Compound & Space group & Case & Theory & Remark & Result \\
\hline
stibnite Sb₂S₃ & No. 62 & substitutional P on the Sb site, Wyckoff 4c, CN = 6 (S), d_avg = 2.84 Å, μi = μi(elemental phase) & DFT-HSE06 & a lower state may be missing; not checked against measurements & formation energy with Fermi level in mid gap 0.57 eV; most stable charge with Fermi level in mid gap 0.00 e; formation energy with Fermi level at valence band top (charge +2) -0.44 eV; formation energy with Fermi level at valence band top (charge 0) 0.57 eV; formation energy with Fermi level at valence band top (charge -2) 3.69 eV \\
the gas-phase protolysis Ru(CH2CHCH2)2(cod) + N2H4 → Ru(CH2CHCH2)(NH2NH)(cod) + CH3CHCH2 & - & cod: 1,5-cyclooctadiene & ωB97M-V//ωB97X-D3(BJ) & - & Eckart tunneling factor at the highest transition state (100 °C) 2.4; Eckart tunneling factor at the highest transition state (200 °C) 1.7; Eckart tunneling factor at the highest transition state (300 °C) 1.4; Eckart tunneling factor at the highest transition state (400 °C) 1.3 \\
cubic BAs & No. 216 & P in an interstitial position, q = +1, no scattering by free electrons or holes & HSE06 (partly with r2SCAN force constants) + T-matrix and Boltzmann transport & the same calculation in r2SCAN missed its lab check on dopants that give free carriers; rough, as it's largely extrapolated to long waves; from a small supercell, whose images affect the defect strongly & lattice thermal conductivity at 300 K (1e21 defects/cm³) 18.3 W/(m K) \\
ordered Hf₀.₅Zr₀.₅O₂ & No. 7 & substitutional Sb on the Hf site, total magnetization (μB): 0 for q = +1, 1 for q = 0 & DD-r2SCAN & one charge is never the lowest (negative U) & mass-weighted displacement ΔQ between the charge states (+1/0) 2.97 amu^½ Å; largest displacement of an atom between the charge states (+1/0) 0.37 Å \\
vitreous Y₂O₃ & - & reaction Y-O + NH3 → Y-NH2 + H-O of one molecule with one Y-O bond, at one 2.12 Å bond picked for a low transition state, with the attacked Y bonded to 5 O, and the leaving O to 4 Y at angles of 96°, 98° and 160° to the bond, with the molecule beside it, before it reacts & r2SCAN+rVV10 & a learned potential made the glass; other bonds change too & Bader charge of the attacked Y 2.20 e; Bader charge of the leaving O -1.43 e; Bader charge of the molecule's N -1.49 e; Bader charge of the transferred H 0.47 e \\
amorphous Ga-Zn-O with Ga:Zn = 2:1 & - & O atom (bonded to 1 Ga and 2 Zn; 3.06 Å from the defect) at an O vacancy holding one H (charge -1; as H on metal; the missing O was bonded to 3 Ga; nearest metals Ga at 1.5 Å, Ga at 2.0 Å, Zn at 2.7 Å, Ga at 2.8 Å and Zn at 3.4 Å) & DFT-r2SCAN & not checked against measurements; a learned potential made the glass; metals trap two of the electrons; without the cell's charged background, about 0.2 eV higher per unit of positive charge; with the core hole its sign may differ & initial-state O 1s binding-energy shift (relative to its element's mean in the defect-free film) -0.83 eV; initial-state O 1s binding-energy shift (relative to the same atom without the defect) -0.38 eV \\
amorphous oxide with a metal composition of In:Ga:Zn = 2:1:2 & - & O atom (bonded to 1 In, 1 Ga and 1 Zn; 3.30 Å from the defect) at interstitial H (charge -1; as a hydroxyl; nearest metals Zn at 2.3 Å, Zn at 2.4 Å, In at 2.4 Å, Zn at 2.5 Å and Ga at 3.3 Å) & DFT-r2SCAN & such values missed their lab check; a learned potential made the glass; it may ionize in a larger cell; metals trap two of the electrons, and in HSE06 such forms are almost never as stable as charge +1 & quadrupole coupling C_Q of ¹⁷O 4.34 MHz; field-gradient asymmetry η 0.22 \\
a free-standing (111) film of 10 cation layers cut from polar orthorhombic (Pca21) HfO2 & - & polar axis c, with 1 × (OH⁻ added on the positive face and H⁺ added on the negative face) per 45 Å² cell & LDA on r2SCAN+rVV10 geometries & not checked against measurements & surface energy (mean of both faces, relative to the crystal and free H2O at 0 K) 1.17 J/m²; energy relative to the bulk monoclinic (P21/c) phase and free H2O at 0 K 212.8 meV per cation; energy of the crystal that it was cut from relative to the bulk monoclinic (P21/c) phase 48.6 meV per cation; energy change from the bare film (per pair of charges put on the faces, taking up H2O, negative if favorable) -3.879 eV \\
4H-SiC & - & vacancy–O complex (V_C–O_C), first defect on the hexagonal (h) and second on the cubic (k) C site, net magnetic moment 0 μB when the charge is +2 and 1 μB when it is +1 & DFT-r2SCAN & from an extrapolated curve; such barriers missed their lab check, and real ones can be far lower & classical capture barrier from the configuration-coordinate curves (electron capture at charge +2) 0.64 eV \\
vitreous Al₃O₃N & - & reaction Al-N + H2 → Al-H + H-N of one molecule with one Al-N bond, attack at Al bearing 1 O and 3 N, at one 2.04 Å bond selected for a low-energy TS, leaving N attached to 4 Al with its other bonds at 107°, 110° and 112° to this one & r2SCAN+rVV10 & a learned potential made the glass; other bonds change too & zero-point correction to the transition-state energy (relative to the free gas and the empty glass) 0.18 eV \\
diamond cubic Si & No. 227 & Cr–Zn complex (Crᵢ–Zn_Si), charge 0, spin 2, about Cs symmetry, nucleus: Si with 3 Si at 2.34 to 2.36 Å, 1 Zn at 2.53 Å and 1 Cr at 2.61 Å, 2.61 Å from the atom with the most spin, mean of 2 alike & DFT-HSE06 & the isotropic part lacks core polarization & principal ²⁹Si hyperfine value (smallest in size) 17.5 MHz; principal ²⁹Si hyperfine value (middle in size) 20.2 MHz; principal ²⁹Si hyperfine value (largest in size) 27.7 MHz \\
amorphous In-Ga-O with In:Ga = 1:2 & - & O atom (neighbours Ga at 1.83 Å (which has 4 O), In at 2.12 Å (5 O), In at 2.26 Å (6 O)), pristine, quenched model 5, 1 eV broadening, energies calibrated against the measured ZnO peak & r2SCAN with half a core hole & such values missed their lab check; a learned potential made the glass & onset of the O K-edge absorption (where the cross-section reaches 0.25 Mb) 532.07 eV; centroid of the O K-edge absorption (over 528 to 548 eV) 538.28 eV; peak energy of the O K-edge absorption (1st of 2 peaks) 534.5 eV; peak energy of the O K-edge absorption (2nd of 2 peaks) 537.0 eV \\
N diffusion along the coincidence interface of W(001) with TiN(001) & - & matched at 8:9 surface cells, rotated by 45°, TiN strained by -0.2% and -0.2% & RPBE & the same calculation in r2SCAN missed its lab check; an idealized interface & migration barrier of the interstitial N (along [010]) 2.23 eV; migration barrier of the interstitial N (along [-100]) 2.23 eV \\
α-SiO₂ (cristobalite) (101) functionalized with 4.9 NH₂ groups per nm² & - & etch step (*O)2SiF2 + HF(g) + HF(g) → (*O)SiF3 + *OH + HF(g) (HF breaking the Si-O back bond, with a second HF as the proton's relay; once the site has reacted with 1 HF), supercell cross-section 1.63 nm² & r2SCAN+rVV10 & the surface is metastable, as it has a lower form & length of the new Si-F bond in the product 1.57 Å; length of the new O-H bond in the product 0.97 Å \\
B4 ZnO & - & substitutional Pd on the Zn site, defect conc. 1E20/cm3, q = +1, 3 unpaired e⁻, directional avg., excl. free-carrier scattering & HSE06 (partly with r2SCAN force constants) + T-matrix and Boltzmann transport & the same calculation in r2SCAN missed its lab check on dopants that give free carriers; the defect's scattering is probably a little low; leaves out scattering by the defect's spin or reorientation & lattice thermal conductivity at 200 K 60.4 W/(m K); lattice thermal conductivity at 400 K 28.9 W/(m K); lattice thermal conductivity at 600 K 18.6 W/(m K) \\
the gas-phase abstraction Ta(CH3O)5 + NH2 → Ta(CH3O)4(HCHO) + NH3 & - & - & transition-state theory with Eckart tunneling on PW6B95-D3(BJ)//ωB97X-D3(BJ) & not checked against measurements; overstated, as the saddle lies below the reactants & log10 of the rate constant in cm³ molecule⁻¹ s⁻¹ (100 °C, high-pressure limit) -10.0; log10 of the rate constant in cm³ molecule⁻¹ s⁻¹ (200 °C, high-pressure limit) -10.8; log10 of the rate constant in cm³ molecule⁻¹ s⁻¹ (300 °C, high-pressure limit) -11.3; log10 of the rate constant in cm³ molecule⁻¹ s⁻¹ (400 °C, high-pressure limit) -11.7 \\
Ag & No. 225 & migration of the C interstitial, highest-energy TS for 3D migration, C neighbors: 4 Ag & DFT-r2SCAN & - & vibrational energy ħω of C in the fixed host (lower of two modes across the path) 26 meV; vibrational energy ħω of C in the fixed host (higher of two modes across the path) 86 meV \\
hydroxyl-covered (0001) face of alpha-Al₂O₃ with 15.3 bridged OH groups/nm² & - & band of the O-H stretch of hydrogen-bonded OH bonded to two Al (the higher in wavenumber of 2 such; one mode per cell) at the reacting site before the step O-SiMe3* + AlMe3 → O-AlMe2* + SiMe4 (earlier: SiMe3(NMe2) binds at O-H and loses NMe2 as HNMe2), supercell cross-section 1.4 nm² & r2SCAN+rVV10 & such values missed their lab check in r2SCAN+rVV10 & harmonic wavenumber 3861 cm-1; harmonic wavenumber with D in place of H 2809 cm-1 \\
the aqueous cleavage of the Ge-N bond of GeF3-NH2 (a cluster model of the oxidised surface of a nitride of Ge) by F⁻ & - & 3 further explicit waters, etchant at 1 mol/L, associative path & r2SCAN-D4/SMD//B3LYP-D4 & this method missed its lab check; no saddle was found, so a constrained structure stands in for it & Gibbs energy of the first transition state relative to the separated reactants (Ge-O forms, 25 °C) 23.6 kJ/mol \\
*CH₃CCHC → *CH₂CCHC + *H over Rh(100) & - & - & rev-vdW-DF2 & not checked against measurements & reaction energy (each species adsorbed separately) -0.20 eV \\
CH₃CH adsorbed on the Al/Cu-terminated (101) surface of θ-CuAl₂ & - & - & rev-vdW-DF2 & - & shortest bond from adsorbate C to surface Al 2.04 Å; shortest bond from adsorbate C to surface Cu 2.08 Å; longest C-H bond length within the adsorbate 1.12 Å; C-C bond length within the adsorbate 1.53 Å \\
single Cu adatom on Al(111) with Ti in a quarter of its top layer & - & - & r2SCAN+rVV10 in VASP & not checked against measurements; the adatom is metastable, as it's lower once it enters or rearranges the surface; the added element's arrangement is assumed & hopping diffusion barrier in the easiest direction 0.182 eV \\
HCOOH(ads) → COOH(ads) + H(ads) on MeCp-covered Ir(111) (1.9 MeCp/nm²) & - & cell cross-section 1.61 nm^2 & r2SCAN+rVV10//rev-vdW-DF2 & the same calculation in rev-vdW-DF2 missed its lab check on clean surfaces' barriers & activation barrier from the adsorbed reactant 0.32 eV; reverse activation barrier from the separately adsorbed products 1.31 eV \\
amorphous oxide with a metal composition of In:Ga:Zn = 1:3:6 & - & Zn atom (bonded to 5 O; to 4 O without the defect; 3.01 Å from the defect) at interstitial H (charge -1; as a hydroxyl; nearest metals Zn at 2.4 Å, Ga at 2.4 Å, Zn at 2.5 Å, Zn at 2.6 Å and Ga at 2.6 Å) & DFT-r2SCAN & not checked against measurements; a learned potential made the glass; metals trap two of the electrons, and in HSE06 such forms are almost never as stable as charge +1; includes a lasting rearrangement of the glass; without the cell's charged background, about 0.2 eV higher per unit of positive charge; with the core hole its sign may differ & initial-state Zn 1s binding-energy shift (relative to its element's mean in the defect-free film) 0.13 eV; initial-state Zn 1s binding-energy shift (relative to the same atom without the defect) -0.26 eV \\